We ran PBEsol+D3(BJ) on a 2D form of InSiTe3 and found that its VBM depth below vacuum is 5.28 eV.
We ran HISS on the (001) surface of Na2ThAg2Se4 (C2/m) (6.9 Å film) and found that its VBM depth below vacuum is 4.54 eV.
We ran rev-vdW-DF2 on a 2D form of GeI2 (P-3m1, trigonal) (1 layer) and found that its VBM depth below vacuum is 6.08 eV.
We ran HSE06 on ClCsF6(11-20) (R-3, rhombohedral) (3.9 Å film) and found that its VBM depth below vacuum is 8.28 eV.
When CdHg2Se5Zn2(010) (Imm2, orthorhombic) (4.2 Å film) is calculated with r2SCAN, the VBM depth below vacuum is 5.57 eV.
We ran HSEsol on the (010) surface of imiterite (Ag2HgS2) (P21/c) (11.8 Å film) and found that its VBM depth below vacuum is 6.04 eV.
We ran vdW-DF3-opt1 on a 2D form of Mo2Se4Te2Zr (Cm, monoclinic) (1 layer) (remark: doubtful) and found that its VBM depth below vacuum is 5.14 eV.
When GeO4Si(001) (P-42_1m, tetragonal) (5.6 Å film) is calculated with r2SCAN+D3(BJ), the VBM depth below vacuum is 8.39 eV.
When LiSe2TlZn(010) (C2/m, monoclinic) (6.2 Å film) is calculated with LDA, the VBM depth below vacuum is 5.20 eV.
We ran LDA on the (110) surface of TiNbO4 (I41md) (9.4 Å film) and found that its VBM depth below vacuum is 5.11 eV.
We ran BEEF-vdW on the (010) surface of Bi3SbTe6 (P21/m) (8.6 Å film) and found that its VBM depth below vacuum is 5.08 eV.
We ran PBEsol on MgS2Zn(010) (Pmc2_1, orthorhombic) (13.5 Å film) and found that its VBM depth below vacuum is 6.15 eV.
We ran HSE12 on CN2O2Y2(11-20) (P-3m1, trigonal) (3.7 Å film) and found that its VBM depth below vacuum is 6.23 eV.
We ran HLE16 on a 2D form of SSb2Te2 (remark: doubtful) and found that its VBM depth below vacuum is 6.95 eV.
When MgTe(010) (Pmmn, orthorhombic) (14.0 Å film) is calculated with PBEsol, the VBM depth below vacuum is 5.79 eV.
When Ba2HN(11-20) (P-3m1, trigonal) (7.7 Å film) is calculated with WC, the VBM depth below vacuum is 1.60 eV.
We ran r2SCAN on CuHfS3Tl(110) (Cmcm, orthorhombic) (3.5 Å film) and found that its VBM depth below vacuum is 4.54 eV.
We ran rev-vdW-DF2 on a 2D form of P2PdS6 (C2, monoclinic) (1 layer) and found that its VBM depth below vacuum is 6.30 eV.
When a 2D form of AuHS (Aem2, orthorhombic) (2 layers) is calculated with LDA, the VBM depth below vacuum is 5.01 eV.
When Cl6InNiRb(11-20) (P312, trigonal) (12.7 Å film) is calculated with PBEsol, the VBM depth below vacuum is 6.28 eV.
We ran r2SCAN+D3(BJ)-ATM on CaP4(010) (P2_1/c, monoclinic) (12.9 Å film) and found that its VBM depth below vacuum is 4.53 eV.
When the (100) surface of Ga3Al2P5 (C2) (12.9 Å film) is calculated with r2SCAN+D3(BJ), the VBM depth below vacuum is 5.05 eV.
We ran HSE06 on AgBr6Cs2Cu(100) (I4/mmm, tetragonal) (7.4 Å film) and found that its VBM depth below vacuum is 6.96 eV.
We ran LDA on HfO2(101) (P4_2/nmc, tetragonal) (5.8 Å film) and found that its VBM depth below vacuum is 6.85 eV.
When Co substituting for Fe in a sheet of YFeF6 (16.7% Co) is calculated with PBEsol, the VBM depth below vacuum is 7.54 eV.
We ran PBEsol on the (010) surface of SrNiF4 (Cmc21) (14.3 Å film) (remark: not the ground state) and found that its VBM depth below vacuum is 5.50 eV.
We ran mBEEF on N2SeTh2(11-20) (P-3m1, trigonal) (4.0 Å film) and found that its VBM depth below vacuum is 4.42 eV.
We ran WC on As3Ga5PSb(11-20) (R3m, rhombohedral) (8.1 Å film) and found that its VBM depth below vacuum is 4.88 eV.
When MgSe2Sr(11-20) (R-3m, rhombohedral) (10.3 Å film) is calculated with PBEsol+D3, the VBM depth below vacuum is 4.02 eV.
We ran r2SCAN+SOC on Al2InNP2(100) (I-4m2, tetragonal) (5.6 Å film) and found that its VBM depth below vacuum is 4.75 eV.
We ran r2SCAN on Al4As3InSb2(010) (Cm, monoclinic) (8.4 Å film) and found that its VBM depth below vacuum is 5.36 eV.
We ran HISS on a 2D form of Ga3In3SeTe5 (Cm, monoclinic) (1 layer) (remark: doubtful) and found that its VBM depth below vacuum is 5.74 eV.